Simulation summary

r²SCAN gives a (001)-oriented surface of Co1 Lu1 Si1 [P4/nmm] (remark: on (001), next to Lu, at a higher saddle than the lowest, with the bond at 1.19 Å) a r2SCAN transition-state energy for N2 dissociation of -0.20 eV.